Relaxed structures from a DFT study of an As vacancy near the interface of pseudomorphic In0.5Ga0.5P on GaAs(001)

They can include metastable forms and reference structures, such as a clean host or a free molecule. Learned potentials proposed many of the starting structures, and made any amorphous part.

A periodic cell (As47Ga76In20P48, charge -4, net moment 1 μB), relaxed in r2SCAN:
191
Lattice="11.3359 0 0 0 11.3359 0 0 0 33.8213" pbc="T T T"
Ga 2.869 2.828 0.644
Ga 8.537 2.828 0.647
Ga 2.869 8.495 0.647
Ga 8.536 8.496 0.645
Ga 0.039 5.655 0.672
Ga 5.702 5.66 0.681
Ga 0.035 11.328 0.682
Ga 5.703 11.327 0.676
As 1.445 1.429 2.076
As 7.111 1.424 2.074
As 4.298 4.215 2.078
As 9.978 4.214 2.073
As 1.445 7.085 2.071
As 7.114 7.094 2.076
As 4.302 9.885 2.076
As 9.968 9.882 2.078
Ga 0.046 2.822 3.533
Ga 5.708 2.819 3.526
Ga 2.874 5.652 3.492
Ga 8.556 5.656 3.479
Ga 0.041 8.475 3.52
Ga 5.708 8.487 3.526
Ga 2.878 11.326 3.484
Ga 8.545 11.326 3.485
As 4.284 1.397 4.917
As 9.962 1.388 4.915
As 1.461 4.246 4.927
As 7.153 4.238 4.896
As 4.294 7.056 4.915
As 9.963 7.053 4.925
As 1.47 9.891 4.894
As 7.134 9.909 4.911
Ga 5.732 5.637 6.332
Ga 8.546 8.481 6.349
Ga 0.053 11.294 6.332
Ga 5.71 11.317 6.348
Ga 2.873 2.819 6.368
Ga 8.56 2.823 6.353
Ga 0.043 5.647 6.389
Ga 2.869 8.47 6.351
As 1.46 1.349 7.729
As 7.135 1.397 7.741
As 4.341 4.227 7.73
As 4.294 9.888 7.741
As 9.985 4.195 7.792
As 1.49 7.045 7.787
As 7.137 7.056 7.756
As 9.969 9.885 7.756
Ga 2.943 0.022 9.202
Ga 0.107 2.748 9.24
Ga 5.659 2.737 9.201
Ga 2.931 5.581 9.235
Ga 8.548 5.628 9.202
Ga 0.052 8.469 9.201
Ga 5.713 8.488 9.178
Ga 8.53 11.305 9.179
Ga 1.384 4.298 10.547
As 9.92 1.376 10.582
As 7.065 4.241 10.578
As 9.972 7.044 10.625
As 4.305 7.098 10.58
As 1.434 9.945 10.578
As 7.084 9.928 10.582
As 4.096 1.585 10.654
Ga 5.58 0.088 11.894
Ga 8.505 2.836 11.978
Ga 2.834 8.501 11.977
Ga 8.507 8.496 11.989
Ga 0.058 0.061 12.063
Ga 0.078 5.591 12.092
Ga 5.604 5.61 12.062
As 1.538 1.611 13.221
As 4.028 4.143 13.211
As 7.04 1.432 13.379
As 7.072 7.078 13.395
As 9.906 9.943 13.395
As 4.223 9.971 13.379
As 9.874 4.255 13.457
As 1.422 7.12 13.457
Ga 2.733 0.098 14.72
Ga 0.025 2.764 14.725
Ga 5.549 2.921 14.673
Ga 8.466 0.023 14.8
Ga 2.894 5.634 14.764
Ga 8.454 5.664 14.847
Ga 5.637 8.525 14.757
Ga 11.323 8.539 14.805
As 9.904 1.448 16.215
As 4.232 1.454 16.175
As 1.385 4.234 16.187
As 7.002 4.22 16.211
As 4.242 7.12 16.216
As 9.912 7.11 16.225
As 1.394 9.947 16.217
As 7.048 9.906 16.213
Ga 5.628 0.02 17.578
Ga 11.304 0.012 17.607
Ga 2.807 2.84 17.605
Ga 8.46 2.836 17.618
Ga 5.637 5.678 17.605
Ga 11.327 5.656 17.59
Ga 2.809 8.519 17.62
Ga 8.478 8.505 17.634
P 1.45 1.34 18.945
P 7.109 1.329 18.941
P 4.164 4.336 18.942
P 9.834 4.334 18.934
P 1.452 7.001 18.938
P 7.119 7 18.95
P 4.172 10.013 18.94
P 9.838 10.003 18.95
In 5.64 2.835 20.34
In 11.309 2.837 20.341
In 5.642 8.506 20.34
In 11.315 8.496 20.342
Ga 2.809 0.002 20.363
Ga 2.809 5.665 20.363
Ga 8.483 5.663 20.365
Ga 8.473 11.333 20.365
P 4.1 1.425 21.788
P 9.768 1.423 21.784
P 1.526 4.23 21.79
P 7.197 4.227 21.787
P 4.101 7.092 21.784
P 9.771 7.089 21.788
P 1.53 9.896 21.787
P 7.195 9.896 21.791
Ga 2.817 2.826 23.211
Ga 8.486 2.823 23.209
In 5.652 5.662 23.185
In 11.319 5.661 23.191
Ga 2.82 8.492 23.209
Ga 8.487 8.491 23.21
In 5.649 11.331 23.188
In 11.319 11.329 23.185
P 1.52 1.404 24.63
P 7.189 1.404 24.631
P 4.123 4.237 24.627
P 9.79 4.234 24.628
P 1.523 7.073 24.631
P 7.189 7.071 24.63
P 4.122 9.903 24.628
P 9.791 9.903 24.627
Ga 2.832 5.658 26.041
Ga 8.499 5.657 26.04
Ga 2.831 11.326 26.04
Ga 8.499 11.326 26.04
In 5.663 2.827 26.056
In 11.331 2.825 26.058
In 5.664 8.494 26.056
In 11.331 8.494 26.057
P 4.133 1.39 27.473
P 9.801 1.39 27.474
P 1.534 4.25 27.475
P 7.203 4.249 27.475
P 4.134 7.059 27.474
P 9.801 7.058 27.474
P 1.535 9.918 27.475
P 7.202 9.917 27.475
Ga 2.845 2.827 28.874
Ga 8.513 2.827 28.874
In 0.01 5.662 28.925
In 5.678 5.662 28.924
Ga 2.845 8.495 28.874
Ga 8.514 8.495 28.874
In 0.01 11.329 28.925
In 5.677 11.331 28.925
P 1.562 1.431 30.317
P 7.229 1.432 30.318
P 4.136 4.213 30.317
P 9.802 4.213 30.319
P 1.562 7.101 30.318
P 7.23 7.1 30.318
P 4.134 9.881 30.319
P 9.802 9.881 30.319
Ga 2.859 5.662 31.718
Ga 8.525 5.662 31.721
Ga 2.857 11.329 31.721
Ga 8.525 11.33 31.72
In 0.02 2.825 31.768
In 5.69 2.828 31.769
In 0.021 8.495 31.77
In 5.689 8.495 31.769
P 4.216 1.314 33.164
P 9.883 1.312 33.166
P 1.508 4.328 33.157
P 7.173 4.33 33.165
P 4.216 6.981 33.166
P 9.885 6.981 33.165
P 1.504 9.998 33.165
P 7.173 9.998 33.161

A periodic cell (As47Ga76In20P48, charge -3), relaxed in r2SCAN:
191
Lattice="11.3359 0 0 0 11.3359 0 0 0 33.8213" pbc="T T T"
Ga 2.805 2.863 0.641
Ga 8.477 8.527 0.646
Ga 5.644 0.024 0.68
Ga 11.312 0.025 0.683
Ga 8.478 2.859 0.652
Ga 5.643 5.692 0.682
Ga 11.311 5.692 0.679
Ga 2.809 8.526 0.652
As 1.375 1.476 2.067
As 7.042 1.467 2.072
As 4.225 4.259 2.068
As 9.905 4.259 2.072
As 1.375 7.133 2.072
As 7.046 7.137 2.07
As 4.234 9.928 2.073
As 9.901 9.924 2.071
Ga 2.803 0.042 3.481
Ga 8.474 0.031 3.486
Ga 5.626 2.864 3.521
Ga 11.308 2.868 3.534
Ga 2.8 5.696 3.494
Ga 8.473 5.699 3.486
Ga 5.637 8.53 3.527
Ga 11.304 8.531 3.528
As 4.208 1.446 4.919
As 9.877 1.446 4.91
As 1.394 4.286 4.924
As 7.038 4.296 4.892
As 4.209 7.114 4.91
As 9.887 7.104 4.912
As 1.385 9.978 4.893
As 7.057 9.959 4.908
Ga 8.447 2.878 6.328
Ga 8.47 8.534 6.346
Ga 2.79 8.556 6.329
Ga 5.634 0.034 6.353
Ga 11.31 0.047 6.356
Ga 2.802 2.866 6.385
Ga 5.621 5.694 6.356
Ga 11.308 5.696 6.372
As 9.84 4.283 7.726
As 7.043 7.12 7.738
As 1.382 7.166 7.727
As 9.886 9.959 7.739
As 1.352 1.472 7.787
As 7.042 1.459 7.752
As 4.199 4.313 7.785
As 4.211 9.96 7.753
Ga 2.788 0.038 9.202
Ga 8.464 0.022 9.18
Ga 5.63 2.879 9.201
Ga 11.243 2.932 9.235
Ga 2.74 5.761 9.234
Ga 8.516 5.77 9.201
Ga 5.647 8.541 9.179
Ga 11.233 8.487 9.202
Ga 1.463 4.205 10.543
As 9.873 1.415 10.579
As 4.204 1.466 10.622
As 7.108 4.262 10.577
As 4.258 7.135 10.579
As 1.403 9.893 10.578
As 7.09 9.912 10.582
As 10.079 6.926 10.653
Ga 8.589 8.414 11.901
Ga 0.002 0.003 11.974
Ga 5.661 0.006 11.986
Ga 5.666 5.668 11.973
Ga 2.759 2.911 12.099
Ga 8.566 2.894 12.067
Ga 2.775 8.437 12.067
As 10.122 4.382 13.217
As 1.306 6.862 13.216
As 7.109 1.403 13.395
As 7.134 7.055 13.38
As 4.249 9.91 13.396
As 9.939 9.88 13.38
As 1.419 1.369 13.457
As 4.29 4.262 13.458
Ga 11.272 2.866 14.723
Ga 8.607 5.574 14.719
Ga 0.093 8.391 14.675
Ga 5.712 2.827 14.805
Ga 2.806 5.735 14.766
Ga 5.696 8.477 14.758
Ga 2.837 11.294 14.848
Ga 8.53 11.307 14.801
As 4.276 1.428 16.227
As 9.948 1.421 16.217
As 1.417 4.216 16.188
As 7.132 4.225 16.218
As 4.285 7.094 16.22
As 9.954 7.084 16.178
As 1.404 9.834 16.215
As 7.09 9.88 16.215
Ga 2.833 2.836 17.621
Ga 8.525 2.813 17.64
Ga 0.017 5.651 17.575
Ga 5.698 5.653 17.589
Ga 2.855 8.481 17.639
Ga 8.533 8.472 17.61
Ga 0.015 11.305 17.587
Ga 5.682 11.322 17.603
P 1.484 1.313 18.939
P 4.209 4.329 18.94
P 9.884 4.326 18.949
P 1.486 6.979 18.947
P 7.164 6.987 18.944
P 9.872 9.986 18.944
P 7.153 1.317 18.954
P 4.208 9.994 18.954
In 0.016 2.819 20.338
In 5.675 2.825 20.339
In 0.013 8.486 20.337
In 5.685 8.487 20.338
Ga 2.846 5.655 20.366
Ga 8.519 5.655 20.367
Ga 2.844 11.33 20.368
Ga 8.514 11.32 20.368
P 4.125 1.43 21.794
P 9.795 1.427 21.79
P 1.556 4.225 21.793
P 7.221 4.229 21.79
P 4.128 7.096 21.791
P 9.797 7.095 21.794
P 1.552 9.896 21.79
P 7.222 9.894 21.794
Ga 2.838 2.83 23.216
Ga 8.506 2.829 23.21
In 0.007 5.66 23.184
In 5.673 5.662 23.184
Ga 2.839 8.499 23.211
Ga 8.508 8.496 23.214
In 0.005 11.33 23.184
In 5.672 11.331 23.184
P 1.532 1.416 24.634
P 7.201 1.416 24.632
P 4.134 4.255 24.635
P 9.801 4.253 24.633
P 1.534 7.084 24.631
P 7.201 7.084 24.633
P 4.133 9.922 24.633
P 9.801 9.922 24.634
Ga 2.831 0.003 26.043
Ga 8.499 0.003 26.043
Ga 2.832 5.672 26.044
Ga 8.499 5.67 26.042
In 5.666 2.835 26.054
In 11.333 2.836 26.055
In 5.666 8.504 26.054
In 11.334 8.503 26.054
P 4.125 1.414 27.475
P 9.793 1.414 27.475
P 1.525 4.271 27.474
P 7.193 4.271 27.473
P 4.126 7.083 27.475
P 9.794 7.082 27.474
P 1.525 9.939 27.473
P 7.193 9.939 27.474
In 5.658 0.009 28.924
In 11.326 0.009 28.923
Ga 2.824 2.845 28.873
Ga 8.491 2.845 28.873
In 5.658 5.677 28.923
In 11.326 5.677 28.924
Ga 2.824 8.514 28.872
Ga 8.492 8.512 28.873
P 1.531 1.459 30.314
P 7.199 1.46 30.314
P 4.105 4.24 30.315
P 9.771 4.24 30.314
P 1.532 7.129 30.313
P 7.2 7.127 30.314
P 4.104 9.908 30.315
P 9.773 9.908 30.315
Ga 2.816 0.018 31.72
Ga 8.484 0.018 31.718
Ga 2.816 5.688 31.717
Ga 8.484 5.685 31.719
In 11.317 2.85 31.766
In 5.651 2.851 31.769
In 5.651 8.518 31.767
In 11.319 8.519 31.768
P 4.165 1.349 33.16
P 9.834 1.348 33.16
P 1.453 4.368 33.152
P 7.124 4.365 33.161
P 4.166 7.017 33.16
P 9.834 7.017 33.159
P 1.456 10.032 33.161
P 7.123 10.033 33.157

A periodic cell (As47Ga76In20P48, charge -3), relaxed in r2SCAN:
191
Lattice="11.3359 0 0 0 11.3359 0 0 0 33.8213" pbc="T T T"
Ga 2.857 2.811 0.646
Ga 8.525 8.479 0.647
Ga 8.526 2.811 0.65
Ga 0.028 5.641 0.674
Ga 5.69 5.645 0.684
Ga 2.857 8.478 0.65
Ga 0.023 11.314 0.684
Ga 5.692 11.312 0.679
As 1.434 1.415 2.072
As 7.099 1.41 2.071
As 4.287 4.2 2.072
As 9.967 4.199 2.067
As 1.434 7.071 2.068
As 7.104 7.08 2.073
As 4.292 9.871 2.07
As 9.958 9.867 2.072
Ga 0.033 2.807 3.534
Ga 5.696 2.804 3.527
Ga 2.861 5.634 3.494
Ga 8.543 5.639 3.481
Ga 0.029 8.461 3.522
Ga 5.695 8.472 3.527
Ga 2.864 11.309 3.486
Ga 8.532 11.309 3.487
As 4.272 1.383 4.912
As 9.95 1.373 4.909
As 1.448 4.232 4.924
As 7.14 4.223 4.892
As 4.282 7.041 4.91
As 9.952 7.039 4.92
As 1.458 9.877 4.892
As 7.122 9.894 4.909
Ga 5.721 5.625 6.333
Ga 0.043 11.282 6.332
Ga 5.699 11.305 6.35
Ga 2.862 2.806 6.369
Ga 8.548 2.809 6.352
Ga 0.032 5.636 6.39
Ga 2.859 8.457 6.351
Ga 8.536 8.467 6.35
As 1.45 1.339 7.726
As 7.126 1.386 7.739
As 4.331 4.215 7.727
As 4.285 9.876 7.738
As 9.974 4.184 7.787
As 1.481 7.034 7.785
As 7.128 7.046 7.753
As 9.96 9.874 7.753
Ga 2.936 0.014 9.201
Ga 0.099 2.743 9.237
Ga 5.653 2.731 9.201
Ga 2.925 5.572 9.236
Ga 8.541 5.621 9.202
Ga 0.046 8.462 9.2
Ga 5.707 8.481 9.178
Ga 8.524 11.298 9.18
Ga 1.375 4.293 10.546
As 9.916 1.372 10.579
As 7.06 4.236 10.577
As 9.967 7.039 10.623
As 4.299 7.092 10.579
As 1.429 9.94 10.576
As 7.078 9.923 10.58
As 4.09 1.579 10.651
Ga 5.579 0.088 11.895
Ga 8.504 2.835 11.978
Ga 2.833 8.499 11.977
Ga 8.507 8.496 11.988
Ga 0.059 0.062 12.062
Ga 0.077 5.591 12.093
Ga 5.604 5.609 12.062
As 1.54 1.615 13.221
As 4.032 4.145 13.219
As 7.041 1.433 13.379
As 7.072 7.08 13.396
As 9.907 9.945 13.394
As 4.223 9.972 13.379
As 9.873 4.257 13.457
As 1.423 7.12 13.458
Ga 2.74 0.105 14.72
Ga 0.029 2.773 14.725
Ga 5.557 2.927 14.676
Ga 8.472 0.028 14.8
Ga 2.899 5.641 14.767
Ga 8.459 5.672 14.848
Ga 5.642 8.531 14.757
Ga 11.329 8.545 14.804
As 4.239 1.463 16.178
As 9.911 1.457 16.217
As 1.391 4.242 16.19
As 7.009 4.229 16.215
As 4.249 7.13 16.22
As 9.918 7.12 16.227
As 7.055 9.915 16.215
As 1.401 9.956 16.218
Ga 5.637 0.032 17.578
Ga 11.314 0.024 17.607
Ga 8.47 2.849 17.62
Ga 2.816 2.852 17.607
Ga 0 5.668 17.59
Ga 5.646 5.69 17.606
Ga 2.819 8.533 17.621
Ga 8.487 8.517 17.636
P 7.121 1.341 18.944
P 1.461 1.353 18.948
P 9.844 4.35 18.939
P 4.173 4.351 18.947
P 1.464 7.014 18.941
P 4.182 10.029 18.944
P 7.129 7.013 18.954
P 9.848 10.018 18.954
In 5.652 2.849 20.337
In 11.321 2.852 20.338
In 5.653 8.521 20.338
In 11.326 8.511 20.34
Ga 2.82 0.018 20.366
Ga 8.484 0.013 20.369
Ga 2.82 5.681 20.367
Ga 8.494 5.679 20.369
P 4.113 1.444 21.793
P 9.78 1.442 21.79
P 1.538 4.244 21.794
P 7.208 4.24 21.791
P 4.114 7.111 21.791
P 9.784 7.108 21.794
P 1.541 9.91 21.791
P 7.206 9.909 21.795
In 5.66 0.009 23.186
In 11.33 0.007 23.183
Ga 2.827 2.841 23.213
Ga 8.496 2.839 23.212
In 5.663 5.675 23.183
In 11.331 5.675 23.189
Ga 2.829 8.508 23.212
Ga 8.497 8.507 23.213
P 1.533 1.415 24.633
P 7.202 1.416 24.634
P 4.134 4.255 24.632
P 9.802 4.252 24.634
P 1.535 7.085 24.635
P 7.202 7.083 24.633
P 4.134 9.921 24.633
P 9.803 9.921 24.632
Ga 2.837 5.667 26.044
Ga 8.504 5.666 26.043
Ga 2.835 11.334 26.043
Ga 8.504 11.334 26.043
In 0.001 2.833 26.055
In 5.669 2.834 26.054
In 0.001 8.502 26.055
In 5.669 8.502 26.054
P 4.141 1.399 27.473
P 9.809 1.398 27.474
P 1.541 4.255 27.475
P 7.209 4.255 27.474
P 4.142 7.067 27.474
P 9.81 7.066 27.474
P 1.541 9.923 27.475
P 7.209 9.923 27.475
Ga 2.843 2.825 28.873
Ga 8.511 2.824 28.873
In 0.009 5.66 28.925
In 5.678 5.66 28.923
Ga 2.843 8.493 28.873
Ga 8.511 8.492 28.873
In 0.009 11.328 28.924
In 5.676 11.328 28.924
P 1.562 1.428 30.314
P 7.23 1.43 30.315
P 4.137 4.21 30.313
P 9.802 4.209 30.314
P 1.563 7.098 30.315
P 7.231 7.097 30.315
P 4.135 9.877 30.314
P 9.803 9.877 30.314
Ga 2.852 5.652 31.717
Ga 8.518 5.651 31.72
Ga 2.85 11.319 31.72
Ga 8.519 11.319 31.719
In 0.015 2.817 31.766
In 5.684 2.819 31.769
In 0.016 8.487 31.769
In 5.684 8.486 31.768
P 4.211 1.304 33.158
P 9.879 1.303 33.16
P 1.503 4.319 33.153
P 7.168 4.321 33.162
P 4.211 6.972 33.16
P 9.88 6.971 33.159
P 1.5 9.989 33.162
P 7.169 9.989 33.158

A periodic cell (As47Ga76In20P48, charge -2, net moment 1 μB), relaxed in r2SCAN:
191
Lattice="11.3359 0 0 0 11.3359 0 0 0 33.8213" pbc="T T T"
Ga 2.833 2.836 0.647
Ga 8.507 2.835 0.64
Ga 2.834 8.498 0.64
Ga 8.501 8.504 0.643
Ga 0 0.006 0.672
Ga 5.669 0.001 0.676
Ga 0.001 5.668 0.679
Ga 5.663 5.668 0.673
As 1.404 1.44 2.071
As 7.08 1.439 2.064
As 4.262 4.231 2.071
As 9.932 4.228 2.07
As 1.407 7.107 2.071
As 7.067 7.109 2.063
As 4.264 9.891 2.063
As 9.93 9.905 2.063
Ga 8.505 0.003 3.482
Ga 0.002 2.837 3.529
Ga 5.68 2.837 3.514
Ga 2.832 5.666 3.489
Ga 8.49 5.667 3.472
Ga 0.002 8.515 3.514
Ga 5.666 8.5 3.522
Ga 2.832 11.325 3.472
As 4.267 1.389 4.878
As 9.911 1.407 4.915
As 1.422 4.259 4.913
As 7.09 4.26 4.912
As 4.249 7.08 4.915
As 9.894 7.098 4.878
As 1.422 9.928 4.912
As 7.09 9.927 4.909
Ga 2.867 2.801 6.308
Ga 11.303 5.701 6.312
Ga 8.497 8.507 6.347
Ga 0.007 0.011 6.359
Ga 8.512 2.842 6.355
Ga 5.658 5.66 6.358
Ga 2.826 8.492 6.354
Ga 5.673 11.331 6.351
As 1.414 1.456 7.734
As 9.956 4.248 7.734
As 4.215 4.251 7.733
As 1.418 7.051 7.732
As 7.08 1.421 7.763
As 7.088 7.084 7.763
As 4.249 9.922 7.763
As 9.922 9.914 7.763
Ga 2.827 0.052 9.157
Ga 8.554 0.053 9.198
Ga 5.614 2.84 9.157
Ga 0.405 3.24 9.23
Ga 2.427 5.262 9.23
Ga 8.554 5.661 9.157
Ga 0.006 8.448 9.156
Ga 5.616 8.45 9.197
As 10.063 1.562 10.461
As 4.11 6.945 10.461
As 4.069 1.6 10.62
As 7.083 4.249 10.551
As 10.102 6.903 10.62
As 1.416 9.916 10.551
As 7.084 9.917 10.554
Ga 5.599 0.067 11.937
Ga 11.324 0.051 11.919
Ga 8.553 2.821 11.923
Ga 5.617 5.681 11.92
Ga 8.569 8.432 11.94
Ga 2.847 8.45 11.923
Ga 2.405 3.26 11.985
Ga 0.43 5.235 11.978
As 7.093 1.42 13.348
As 7.084 7.065 13.349
As 4.234 9.921 13.35
As 9.925 9.931 13.348
As 1.405 1.433 13.379
As 9.94 4.243 13.377
As 4.221 4.277 13.38
As 1.439 7.05 13.379
Ga 5.659 2.834 14.736
Ga 0 8.492 14.736
Ga 5.677 8.511 14.739
Ga 2.83 0.006 14.78
Ga 11.295 2.794 14.791
Ga 2.872 5.707 14.835
Ga 8.509 5.665 14.78
Ga 8.492 11.325 14.781
As 4.263 1.438 16.197
As 9.904 1.412 16.233
As 1.403 4.228 16.196
As 7.071 4.227 16.195
As 4.29 7.134 16.234
As 9.929 7.107 16.197
As 1.403 9.894 16.195
As 7.072 9.896 16.203
Ga 5.664 0.003 17.596
Ga 2.829 2.838 17.622
Ga 8.487 2.832 17.637
Ga 0.003 5.663 17.59
Ga 5.68 5.669 17.603
Ga 2.834 8.514 17.636
Ga 8.504 8.498 17.628
Ga 11.333 11.321 17.604
P 1.472 1.329 18.935
P 7.132 1.329 18.947
P 4.195 4.337 18.935
P 9.86 4.337 18.936
P 1.473 7 18.936
P 7.148 6.999 18.945
P 4.194 10.012 18.945
P 9.86 9.996 18.946
In -0.001 2.834 20.34
In 5.661 2.836 20.348
In 0.001 8.496 20.348
In 5.667 8.502 20.344
Ga 2.832 0.006 20.372
Ga 2.833 5.668 20.365
Ga 8.507 5.667 20.372
Ga 8.499 11.334 20.371
P 4.117 1.435 21.79
P 9.788 1.433 21.783
P 1.546 4.236 21.784
P 7.214 4.236 21.785
P 4.119 7.1 21.783
P 9.79 7.098 21.791
P 1.546 9.904 21.785
P 7.213 9.903 21.788
In 5.667 0.001 23.189
In 11.335 0.001 23.187
Ga 2.831 2.837 23.215
Ga 8.502 2.834 23.211
In 0.002 5.666 23.191
In 5.667 5.669 23.187
Ga 2.834 8.503 23.212
Ga 8.501 8.502 23.214
P 1.532 1.418 24.628
P 7.202 1.418 24.627
P 4.133 4.254 24.627
P 9.801 4.251 24.627
P 1.535 7.086 24.627
P 7.2 7.085 24.627
P 4.133 9.92 24.627
P 9.801 9.921 24.627
Ga 2.833 0.001 26.041
Ga 8.502 0.001 26.042
Ga 2.834 5.67 26.043
Ga 8.501 5.668 26.041
In 5.668 2.836 26.054
In 11.335 2.835 26.057
In 0 8.503 26.054
In 5.667 8.503 26.056
P 4.134 1.406 27.467
P 9.801 1.405 27.471
P 1.534 4.265 27.469
P 7.201 4.265 27.469
P 4.134 7.074 27.471
P 9.801 7.074 27.467
P 1.533 9.933 27.469
P 7.202 9.933 27.469
In 0 0.001 28.923
In 5.667 0.002 28.922
Ga 2.835 2.835 28.869
Ga 8.501 2.836 28.871
In -0.001 5.67 28.921
In 5.668 5.669 28.923
Ga 2.833 8.504 28.871
Ga 8.502 8.503 28.87
P 1.549 1.445 30.31
P 7.215 1.446 30.31
P 4.12 4.224 30.31
P 9.787 4.226 30.31
P 1.546 7.114 30.31
P 7.216 7.114 30.311
P 4.12 9.894 30.31
P 9.788 9.892 30.31
Ga 2.834 0.002 31.716
Ga 8.502 0.001 31.713
Ga 2.832 5.668 31.712
Ga 8.502 5.67 31.716
In 0.002 2.838 31.761
In 5.667 2.835 31.766
In -0.001 8.503 31.766
In 5.668 8.503 31.763
P 4.189 1.327 33.159
P 9.86 1.329 33.15
P 1.479 4.344 33.156
P 7.147 4.343 33.157
P 4.188 6.993 33.151
P 9.858 6.994 33.159
P 1.479 10.011 33.157
P 7.147 10.012 33.154

A periodic cell (As47Ga76In20P48, charge -2, net moment 1 μB), relaxed in r2SCAN:
191
Lattice="11.3359 0 0 0 11.3359 0 0 0 33.8213" pbc="T T T"
Ga 2.854 2.816 0.648
Ga 8.521 2.817 0.649
Ga 2.853 8.484 0.649
Ga 8.521 8.484 0.648
Ga 0.022 5.648 0.676
Ga 5.687 5.651 0.683
Ga 0.019 11.318 0.684
Ga 5.687 11.319 0.679
As 1.427 1.419 2.078
As 7.093 1.419 2.076
As 4.284 4.209 2.078
As 9.958 4.207 2.073
As 1.428 7.081 2.074
As 7.099 7.086 2.079
As 4.284 9.879 2.075
As 9.952 9.874 2.079
Ga 0.025 2.815 3.53
Ga 5.69 2.812 3.529
Ga 2.855 5.644 3.49
Ga 8.536 5.646 3.483
Ga 0.023 8.471 3.525
Ga 5.689 8.481 3.523
Ga 2.857 11.316 3.487
Ga 8.524 11.316 3.483
As 4.262 1.396 4.919
As 9.941 1.383 4.912
As 1.443 4.239 4.923
As 7.131 4.233 4.906
As 9.949 7.044 4.927
As 4.274 7.053 4.912
As 1.449 9.89 4.906
As 7.114 9.904 4.911
Ga 5.707 5.64 6.334
Ga 8.53 8.476 6.34
Ga 0.03 11.3 6.336
Ga 5.689 11.317 6.342
Ga 2.85 2.821 6.368
Ga 8.539 2.812 6.354
Ga 0.033 5.638 6.386
Ga 2.857 8.468 6.352
As 1.437 1.365 7.744
As 7.108 1.396 7.743
As 4.31 4.231 7.741
As 7.119 7.059 7.749
As 4.275 9.896 7.742
As 9.949 9.884 7.749
As 9.973 4.191 7.794
As 1.478 7.037 7.791
Ga 2.911 0.021 9.201
Ga 5.647 2.757 9.2
Ga 8.522 5.621 9.185
Ga 0.048 8.481 9.184
Ga 5.707 8.499 9.167
Ga 8.508 11.299 9.168
Ga 0.04 2.727 9.265
Ga 2.947 5.631 9.259
As 9.892 1.348 10.597
As 4.105 1.565 10.649
Ga 1.442 4.236 10.553
As 7.06 4.241 10.579
As 9.957 7.05 10.585
As 4.325 7.117 10.594
As 1.425 9.94 10.579
As 7.077 9.927 10.58
Ga 5.587 0.08 11.926
Ga 8.489 2.825 11.976
Ga 2.843 8.514 11.974
Ga 8.505 8.498 12
Ga 0.057 0.051 12.069
Ga 0.018 5.645 12.083
Ga 5.616 5.612 12.067
As 1.543 1.605 13.206
As 4.041 4.145 13.203
As 7.048 1.425 13.389
As 9.89 4.234 13.435
As 1.444 7.101 13.432
As 7.084 7.074 13.397
As 9.913 9.933 13.396
As 4.231 9.964 13.389
Ga 2.748 0.104 14.721
Ga 0.047 2.763 14.727
Ga 5.556 2.916 14.676
Ga 8.48 0.017 14.811
Ga 2.903 5.623 14.77
Ga 8.476 5.67 14.846
Ga 5.652 8.522 14.767
Ga 11.328 8.526 14.801
As 9.922 1.448 16.21
As 4.243 1.457 16.178
As 1.399 4.233 16.188
As 7.022 4.219 16.198
As 4.255 7.116 16.211
As 9.93 7.107 16.226
As 1.411 9.94 16.201
As 7.062 9.906 16.216
Ga 5.642 0.025 17.581
Ga 11.321 0.009 17.602
Ga 2.823 2.844 17.613
Ga 8.477 2.84 17.618
Ga 0.008 5.657 17.597
Ga 5.658 5.68 17.602
Ga 2.826 8.522 17.62
Ga 8.493 8.509 17.64
P 1.466 1.341 18.94
P 7.127 1.335 18.938
P 4.184 4.343 18.94
P 9.85 4.339 18.934
P 1.471 7.008 18.936
P 7.136 7.003 18.947
P 4.188 10.018 18.937
P 9.856 10.008 18.947
In 5.659 2.842 20.34
In 11.326 2.839 20.339
In 5.659 8.512 20.34
In 11.333 8.503 20.344
Ga 2.825 0.009 20.366
Ga 8.491 0.005 20.367
Ga 2.829 5.674 20.366
Ga 8.499 5.67 20.369
P 4.117 1.436 21.787
P 9.784 1.434 21.786
P 1.542 4.237 21.785
P 7.213 4.235 21.787
P 4.119 7.104 21.786
P 9.788 7.1 21.789
P 1.546 9.904 21.787
P 7.211 9.904 21.788
In 5.665 0.003 23.186
In 11.334 0.001 23.185
Ga 2.831 2.836 23.211
Ga 8.5 2.833 23.212
In 0 5.668 23.188
In 5.667 5.67 23.185
Ga 2.833 8.503 23.212
Ga 8.501 8.501 23.212
P 1.535 1.413 24.63
P 7.204 1.413 24.631
P 4.136 4.25 24.629
P 9.805 4.248 24.63
P 1.537 7.081 24.631
P 7.205 7.08 24.631
P 4.137 9.917 24.63
P 9.804 9.916 24.63
Ga 2.838 5.664 26.043
Ga 8.506 5.663 26.043
Ga 2.837 11.332 26.042
Ga 8.506 11.331 26.043
In 0.004 2.83 26.055
In 5.671 2.831 26.054
In 0.004 8.498 26.055
In 5.672 8.499 26.055
P 4.141 1.398 27.473
P 9.809 1.397 27.474
P 1.542 4.255 27.474
P 7.21 4.255 27.474
P 4.142 7.066 27.474
P 9.81 7.065 27.474
P 1.542 9.923 27.474
P 7.21 9.923 27.474
Ga 2.843 2.825 28.873
Ga 8.511 2.825 28.873
In 0.009 5.66 28.924
In 5.678 5.66 28.923
Ga 2.843 8.493 28.873
Ga 8.511 8.493 28.873
In 0.009 11.328 28.923
In 5.676 11.328 28.924
P 1.561 1.431 30.317
P 7.229 1.431 30.317
P 4.134 4.212 30.315
P 9.801 4.211 30.317
P 1.561 7.1 30.317
P 7.229 7.099 30.317
P 4.133 9.88 30.316
P 9.801 9.88 30.316
Ga 2.85 5.655 31.718
Ga 8.516 5.654 31.72
Ga 2.848 11.322 31.719
Ga 8.517 11.322 31.719
In 0.014 2.82 31.767
In 5.682 2.822 31.767
In 0.014 8.489 31.767
In 5.682 8.489 31.767
P 4.207 1.31 33.162
P 9.875 1.309 33.165
P 1.499 4.324 33.16
P 7.164 4.325 33.165
P 4.208 6.978 33.164
P 9.876 6.977 33.163
P 1.496 9.993 33.165
P 7.165 9.993 33.163
